{"formula": "model native oxide of Mo: a-MoO3, 4.1 OH nm⁻²", "case": "reaction C3H9OSi* + H* → C3H10OSi at a full inhibitor layer of (dimethylamino)trimethylsilane (bound by SiMe3(NMe2) + H* → SiC3H9* + C2H7N; 2.7 per nm²), simulation cell cross-section 1.46 nm²", "xc": "transition-state theory on r2SCAN+rVV10", "remark": "this method missed its lab check on layers' densities and losses; an approximate top, which may be no true saddle; one patch of a glass that a learned potential made; the loss may only thin the layer; with estimated vibrations", "log10 of the net rate per site in s⁻¹ at 150 °C, ignoring competing reactions": 0.0, "log10 of the net rate per site in s⁻¹ at 250 °C, ignoring competing reactions": 2.6, "log10 of the net rate per site in s⁻¹ at 350 °C, ignoring competing reactions": 4.3, "log10 of the net rate per site in s⁻¹ at 450 °C, ignoring competing reactions": 5.6}
{"formula": "amorphous HfO2 with 6.7×10¹⁴ OH/cm²", "case": "reaction Hf(NMe2)4 → HfC8H24N4(H)* (in which the surface's O-H bond parts, with what it took from the surface in brackets; Hf(NMe2)4 = tetrakis(dimethylamido)hafnium) at a full inhibitor layer of acetylacetone (enol) (bound by Hacac + OH* → C5H7O2* + H2O; 3.3 per nm²), less one molecule per cell,, 1.19 nm² surface unit cell, gas-phase pressure of 10 Pa", "xc": "transition-state theory on ωB97M-V//r2SCAN+rVV10", "remark": "not checked against measurements; from a constrained structure, not a true saddle; one patch of a glass that a learned potential made; the product can fall back, so it assumes a further step that takes 1 s; the top may be a constrained point on the way into the layer; with estimated vibrations", "log10 of the net rate per site in s⁻¹ at 150 °C, ignoring competing reactions": -12.6, "log10 of the net rate per site in s⁻¹ at 250 °C, ignoring competing reactions": -14.2, "log10 of the net rate per site in s⁻¹ at 350 °C, ignoring competing reactions": -15.2}
{"formula": "bare Cu(111)", "case": "reaction Ru(EtCp)2 → Ru(EtCp)* + EtCp* (Ru(EtCp)2 = bis(ethylcyclopentadienyl)ruthenium) at a full inhibitor layer of hexanethiol (bound by HexSH → C6H13S* + ½ H2; 6.1 per nm²), less one molecule per cell,, 1.48 nm² cell, gas at 10 Pa", "xc": "transition-state theory on rev-vdW-DF2//r2SCAN+rVV10", "remark": "not checked against measurements; from a constrained structure, not a true saddle; the final products' energy is unknown; the inhibitors move aside, over an unknown barrier; with estimated vibrations", "log10 of the net rate per site in s⁻¹ at 150 °C, ignoring competing reactions": -70.5, "log10 of the net rate per site in s⁻¹ at 250 °C, ignoring competing reactions": -57.1, "log10 of the net rate per site in s⁻¹ at 350 °C, ignoring competing reactions": -48.0}
{"formula": "amorphous SiO2 with 4.1×10¹⁴ OH/cm²", "case": "reaction O-H* + HfCp(NMe2)3 → O-Hf(C5H5)(NMe2)2* + HNMe2 (HfCp(NMe2)3 = (cyclopentadienyl)tris(dimethylamido)hafnium) at a full inhibitor layer of benzotriazole (bound by benzotriazole + OH* → C6H4N3* + H2O; 2.1 per nm²), less one molecule per cell,, 1.45 nm² surface unit cell, gas-phase pressure of 10 Pa", "xc": "transition-state theory on rev-vdW-DF2//r2SCAN+rVV10", "remark": "not checked against measurements; from a constrained structure, not a true saddle; one patch of a glass that a learned potential made; the reference layer relaxed to a lower form; the slab has a lower form; with estimated vibrations", "log10 of the net rate per site in s⁻¹ at 150 °C, ignoring competing reactions": 3.3, "log10 of the net rate per site in s⁻¹ at 250 °C, ignoring competing reactions": 1.7, "log10 of the net rate per site in s⁻¹ at 350 °C, ignoring competing reactions": 0.7}
{"formula": "amorphous Al2O3 with 7.2 OH per nm²", "case": "reaction OH* + PhPO3H2 → C6H6O3P* + H2O (PhPO3H2 = phenylphosphonic acid), 1.11 nm² cell, gas at 10 Pa", "xc": "transition-state theory on rev-vdW-DF2//r2SCAN+rVV10", "remark": "this method missed its lab check on sticking probabilities; includes a surface proton's move; one patch of a glass that a learned potential made; the slab has a lower form; with estimated vibrations", "log10 of the net rate per site in s⁻¹ at 150 °C, ignoring competing reactions": 3.9, "log10 of the net rate per site in s⁻¹ at 250 °C, ignoring competing reactions": 4.3, "log10 of the net rate per site in s⁻¹ at 350 °C, ignoring competing reactions": 4.2, "log10 of the net rate per site in s⁻¹ at 450 °C, ignoring competing reactions": 4.2}
{"formula": "amorphous Si3N4 with 4.3 NH2 and 4.3 NH per nm²", "case": "reaction N-H* + Ru(dmbd)(CO)3 → N-Ru(CO)3(dmbd·H)* (Ru(dmbd)(CO)3 = tricarbonyl(2,3-dimethylbutadiene)ruthenium), 1.16 nm² cell, gas at 10 Pa", "xc": "transition-state theory on optB88-vdW//r2SCAN+rVV10", "remark": "r2SCAN+rVV10 missed its lab check on sticking probabilities; a lower path may exist; its edge-sharing tetrahedra may be unusually reactive; one patch of a glass that a learned potential made; the product can fall back, so it assumes a further step that takes 1 s; the slab has a lower form; with estimated vibrations", "log10 of the net rate per site in s⁻¹ at 150 °C, ignoring competing reactions": -17.2, "log10 of the net rate per site in s⁻¹ at 250 °C, ignoring competing reactions": -16.5, "log10 of the net rate per site in s⁻¹ at 350 °C, ignoring competing reactions": -16.0, "log10 of the net rate per site in s⁻¹ at 450 °C, ignoring competing reactions": -15.6}
{"formula": "bare Ru(0001)", "case": "reaction Ru(EtCp)2 → C14H17Ru* + H* (by C-H scission; Ru(EtCp)2 = bis(ethylcyclopentadienyl)ruthenium) at a full inhibitor layer of butylphosphonic acid (bound by BuPO3H2 → PC4H10O3* + ½ H2; 5.7 per nm²), less one molecule per cell,, 1.57 nm² cell, gas at 10 Pa", "xc": "transition-state theory on optB88-vdW//r2SCAN+rVV10", "remark": "not checked against measurements; assumes that the H is carried off; the reference layer relaxed to a lower form; with estimated vibrations", "log10 of the net rate per site in s⁻¹ at 150 °C, ignoring competing reactions": -13.9, "log10 of the net rate per site in s⁻¹ at 250 °C, ignoring competing reactions": -11.6, "log10 of the net rate per site in s⁻¹ at 350 °C, ignoring competing reactions": -10.0}
{"formula": "clean Mo(110) surface", "case": "reaction MoCl5 → MoCl4* + Cl* at a full inhibitor layer of isopropanol (bound by iPrOH → C3H7O* + ½ H2; 3.9 per nm²), less one molecule per cell,, 1.54 nm² surface unit cell, gas-phase pressure of 10 Pa", "xc": "transition-state theory on rev-vdW-DF2//r2SCAN+rVV10", "remark": "not checked against measurements; an unconfirmed saddle; other bonds change too; the inhibitors move aside, over an unknown barrier; with estimated vibrations", "log10 of the net rate per site in s⁻¹ at 250 °C, ignoring competing reactions": 4.1, "log10 of the net rate per site in s⁻¹ at 400 °C, ignoring competing reactions": 4.1, "log10 of the net rate per site in s⁻¹ at 550 °C, ignoring competing reactions": 4.0}
{"formula": "clean W(110) surface", "case": "reaction HfCp2Me2 → Hf(C5H5)2Me* + Me* (HfCp2Me2 = bis(cyclopentadienyl)dimethylhafnium) at a full inhibitor layer of 3-hexyne (bound by hexyne → C6H9* + ½ H2; 3.4 per nm²), less one molecule per cell,, 1.48 nm² surface unit cell, gas-phase pressure of 10 Pa", "xc": "transition-state theory on r2SCAN+rVV10", "remark": "not checked against measurements; from a constrained structure, not a true saddle; other bonds change too; the product can fall back, so it assumes a further step that takes 1 s; with estimated vibrations", "log10 of the net rate per site in s⁻¹ at 150 °C, ignoring competing reactions": -24.0, "log10 of the net rate per site in s⁻¹ at 250 °C, ignoring competing reactions": -20.2, "log10 of the net rate per site in s⁻¹ at 350 °C, ignoring competing reactions": -18.6}
{"formula": "bare C54-phase TiSi2(001)", "case": "reaction Hf(NMe2)4 → Hf(NMe2)3* + NMe2* (Hf(NMe2)4 = tetrakis(dimethylamido)hafnium), 1.57 nm² surface unit cell, gas-phase pressure of 10 Pa", "xc": "transition-state theory on rev-vdW-DF2//r2SCAN+rVV10", "remark": "this method missed its lab check on sticking probabilities; the product can fall back, so it assumes a further step that takes 1 s; the slab has a lower form", "log10 of the net rate per site in s⁻¹ at 150 °C, ignoring competing reactions": 3.0, "log10 of the net rate per site in s⁻¹ at 250 °C, ignoring competing reactions": 2.6, "log10 of the net rate per site in s⁻¹ at 350 °C, ignoring competing reactions": 2.3, "log10 of the net rate per site in s⁻¹ at 450 °C, ignoring competing reactions": 2.1}
{"formula": "bare TiN(100)", "case": "reaction CHO2* → H* + CO2 at a full inhibitor layer of HCOOH (bound by HCOOH → CHO2* + ½ H2; 5.6 per nm²), 1.78 nm² cell", "xc": "transition-state theory on rev-vdW-DF2//r2SCAN+rVV10", "remark": "r2SCAN+rVV10 missed its lab check on layers' densities and losses; a higher saddle may lie on the way", "log10 of the net rate per site in s⁻¹ at 150 °C, ignoring competing reactions": -12.8, "log10 of the net rate per site in s⁻¹ at 250 °C, ignoring competing reactions": -7.1, "log10 of the net rate per site in s⁻¹ at 350 °C, ignoring competing reactions": -3.2, "log10 of the net rate per site in s⁻¹ at 450 °C, ignoring competing reactions": -0.5}
{"formula": "bare Ir(111)", "case": "reaction MoCl5 → MoCl4* + Cl*, 1.02 nm² cell, gas at 10 Pa", "xc": "transition-state theory on rev-vdW-DF2//r2SCAN+rVV10", "remark": "this method missed its lab check on sticking probabilities; the product can fall back, so it assumes a further step that takes 1 s", "log10 of the net rate per site in s⁻¹ at 150 °C, ignoring competing reactions": 2.1, "log10 of the net rate per site in s⁻¹ at 250 °C, ignoring competing reactions": 1.8, "log10 of the net rate per site in s⁻¹ at 350 °C, ignoring competing reactions": 1.6, "log10 of the net rate per site in s⁻¹ at 450 °C, ignoring competing reactions": 1.4}